{"formula": "alpha-quartz SiO2", "sg": "P3221", "case": "Au on Si's site, charge -2, spin 1/2, about C1 symmetry, nucleus: O with 2 Si at 1.59 to 1.64 Å, 4.73 Å from the atom with the most spin", "xc": "r2SCAN on HSE06 geometries", "¹⁷O CQ [MHz]": -5.08, "site spin magnetisation (Voronoi-cell integration) [electrons]": 0.007}